DFT results

Compound & Symmetry & Case & Method & Remark & Result \\
\hline
L12 GeNi₃ & Pm-3m & (111)-oriented surface, 6.1 Å thin film & DFT (LDA) & doubtful: it includes the strain energy of another functional's geometry & surface energy σ 2.08 J/m^2 \\
monoclinic C₄Sc₂Zr₃ & C2/m & Nb-for-Zr substitution (6-fold site), 1 of 9 replaced & DFT (LDA) & doubtful: it includes the strain energy of another functional's geometry & substitutional energy 0.03 eV \\
SrLaIn & P63/mmc & neutral In-on-Sr antisite, 36-atom cell & r2SCAN+rVV10 & - & computed energy gap between occupied and unoccupied states 0.000 eV \\
tetragonal H₄IN & P4/nmm & isolated sheet, 2-layer stack & HISS & - & IP 7.71 eV \\